Calculated properties

SrNi4In2 in I4/mcm, (101) surface, film 13.8 angstroms in thickness
functional: DFT-HSE06
remark: doubtful: it includes the strain energy of another functional's geometry
surface energy γ: 1.08 J m⁻²

Y3ScO in R-3m, Cl incorporated on the O sublattice, sublattice concentration 1/7
functional: DFT-r2SCAN
a-axis lattice constant: 6.971 Å
c: 8.544 Å
doped-site bond distance d_avg, averaged over the 6 nearest neighbours: 2.684 Å
change in average atomic volume: 3.389 %